DFT results

## ScZrO2Br2 (Pmm2, #25)
HSE06+D3 results
calculated band gap: 1.28 eV

## indium vanadate-III
r2SCAN results
density: 4.69 g/cm³
energy above competing phases: -44 meV/atom
cohesive energy: 5.35 eV/atom
experiment: InVO4 (phase not stated): density 4.61 g/cm³ (crystalline phase)

## Lu2Ru (I4/mcm, #140), NSP calculation
PBE results
density: 10.96 g/cm³
cohesive energy: 5.42 eV/atom
states at Fermi level: 0.54 per eV per atom

## Li3LaP2 (P-3m1, #164)
r2SCAN results
volume: 17.9 Å³ per atom

## BiHgO2Cl (C2/c, #15)
r2SCAN+rVV10 results
energy of formation: -1.04 eV per atom

## Re47Pt (P-62m)
r2SCAN results
density: 21.05 g/cm³
energy above competing phases: 8 meV/atom
states at Fermi level: 0.74 per eV per atom

## GaSe, doped with 10^17.85 cm⁻³ Zn, grown at 850 °C with anion share 0.8
HSE06 defect energies in mass-action equilibrium results
log10 of the holes per cm³: 16.14
log10 of the compensating charge per cm³: 15.75

## a hole in corundum Al2O3 at strains of +1% and 0%
VASP (tuned hybrid, single points) results
self-trapping energy: 0.781 eV
hopping barrier: 0.299 eV

## Σ5(210) GB in W with two B solutes
Our DFT code (PBE) results
boundary energy: -2.60 J/m²
work of separation: 5.28 J/m²
boundary expansion: 0.734 Å

## Ca2SiSe4 (Pnma)
r2SCAN results
volume: 28.4 Å³ per atom

## SrNb2O3(PO4)2 (Cm, #8)
r2SCAN results
density: 3.84 g/cm³
energy above competing phases: 20 meV/atom
cohesive energy: 6.12 eV/atom

## 1.8 µm of GaP, doped to 1e16 cm⁻³
golden-rule ionisation rates on PBE orbitals with energies matched to HSE06 results
electrons' ionisation threshold: 3.66 eV

## SrThSb (I4/mmm, #139)
r2SCAN+rVV10 results
net moment: 0.30 μB per atom

## CaSc2S4 (Fd-3m), ion: Ca, by: vacancy, directions: 3
r2SCAN (on a learned potential's structures, which DFT didn't relax again where its forces were small, with any size correction from that potential's own relaxations) results
migration barrier for Ca by vacancies in all three directions: 0.95 eV

## HfGaSb (P4/nmm)
r2SCAN results
net moment: 0.00 μB per atom

## ScMo3 (Pm-3n, #223)
r2SCAN results
net moment: 0.00 μB per atom